Task: estimate the HSE06 hybrid DFT result for I2O5 (space group Pbcn).
Answer: computed Eg 3.80 eV

Task: estimate the r2SCAN+rVV10 result for Na2Te5 (space group P-1).
Answer: computed Eg 0.38 eV

Q: What does r2SCAN meta-GGA give for Ni3GaAl4Si (space group P3m1)?
A: The computed Eg is 0.00 eV.

Q: What does HSE06 hybrid DFT give for I3Tl (space group C2/m)?
A: The computed Eg is 1.45 eV.

Q: What does DD-r2SCANH with spin-orbit coupling give for In2SiF6 (space group P-3m1)?
A: The computed Eg is 5.96 eV.

Task: estimate the HSE06 hybrid DFT result for NaCaBiSeS2 (space group Imm2).
Answer: computed Eg 1.50 eV

Task: estimate the r2SCAN+rVV10 result for CsTe2Y (space group P63/mmc).
Answer: computed Eg 1.61 eV

Task: estimate the HSE06 hybrid DFT result for Al4InK3Te8 (space group Cc).
Answer: computed Eg 2.37 eV

Task: estimate the HSE06 hybrid DFT result for ordered In0.25Ga0.5Al0.25Sb (space group Pmn21).
Answer: computed Eg 0.74 eV

Task: estimate the HSE06 hybrid DFT result for ordered In0.5Ga0.5Se (space group Pmn21).
Answer: computed Eg 1.70 eV

Task: estimate the HSE06 hybrid DFT result for CaI3(SCN) (space group P-1).
Answer: computed Eg 2.10 eV

Task: estimate the r2SCAN+rVV10 result for INbO2 (space group Ama2).
Answer: computed Eg 1.00 eV

Task: estimate the HSE06 hybrid DFT result for antifluorite SiSr2.
Answer: computed Eg 0.77 eV

Task: estimate the r2SCAN meta-GGA result for NiPSc (space group P-62m).
Answer: computed Eg 0.00 eV

Q: What does G0W0 with spin-orbit coupling give for Cl10NRb3Ta2 (space group I4/mmm)?
A: The computed Eg is 4.99 eV.

Task: estimate the HSE06 hybrid DFT result for CuInGe2P4 (space group I-42m).
Answer: computed Eg 0.36 eV

Task: estimate the r2SCAN+rVV10 result for AsIK3 (space group P63/mmc).
Answer: computed Eg 0.00 eV

Task: estimate the HSE06 hybrid DFT result for As2Ga5PS3 (space group Pmm2).
Answer: computed Eg 2.06 eV

Task: estimate the r2SCAN meta-GGA result for CsP2Ta (space group I-42d).
Answer: computed Eg 0.28 eV

Task: estimate the HSE06 hybrid DFT result for InSe2Y (space group R-3m).
Answer: computed Eg 1.17 eV

Task: estimate the HSE06+D3 result for P2SiSr (space group I4/mcm).
Answer: computed Eg 1.18 eV

Task: estimate the HSE06 hybrid DFT result for B2F7Rb (space group Cm).
Answer: computed Eg 10.20 eV

Q: What does r2SCAN+U give for BeF6K2V (space group Fm-3m)?
A: The computed Eg is 3.79 eV.

Q: What does DD-r2SCANH give for NaHCl2 (space group C2/m)?
A: The computed Eg is 9.03 eV.